First-principles data

| crystal | symmetry | method | result |
|---|---|---|---|
| trigonal Cd₂CaRb₃F₉ | P-3m1, no. 164 | r2SCAN | energy above the ground-state hull 0.0 meV atom⁻¹; cohesion energy 4.01 eV/atom; crystallographic density Dx 4.42 g/cm^3 |
| tetragonal CaFr₂At₄ | I4/mmm, no. 139 | r2SCAN+rVV10 | ΔE(VB1–VB2) 0.01 eV |